Calculations on V3W3Mo2 [Immm, orthorhombic] with r²SCAN yield an a-axis length of 3.092 Å, a b of 4.378 Å, a lattice parameter c of 17.41 Å, a density ρ of 12.63 g/cm^3, an average nearest-neighbour interatomic distance of 2.655 Å and a minimum interatomic distance of 2.647 Å.
With r²SCAN, we obtain for Te substituting for I in CsH2I [Pmmn] (1 in 8) an a-axis length of 5.486 Å, a b of 5.676 Å, a lattice parameter c of 8.168 Å, a doped-site bond distance d_avg, averaged over the 2 nearest neighbours of 2.924 Å and an atomic volume change ΔΩ/Ω0 of 0.534 %.
Calculations on manganese replacing aluminum (next to 6 Al and 8 Ru) in Ru2Al3 [I4/mmm, tetragonal] (1 of 15 replaced) with r²SCAN yield an a-axis length of 3.076 Å, a lattice parameter c of 14.29 Å, a doped-site bond distance d_avg, averaged over the 14 nearest neighbours of 2.783 Å and an atomic volume change ΔΩ/Ω0 of 0.050 %.
Measurements on CaWO4 (I41/a) find a = 5.24, c = 11.35 Å (scheelite, powder, XRD) and a density of 6.119 g/cm³ (scheelite, single crystal, 298 K). Calculations on tetragonal calcium tungstate with HSE06 yield an a-axis length of 5.272 Å, a lattice parameter c of 11.42 Å, a density ρ of 6.027 g/cm^3, an average nearest-neighbour interatomic distance of 1.899 Å and an avg. distance from Ca to its 8 NNs of 2.473 Å.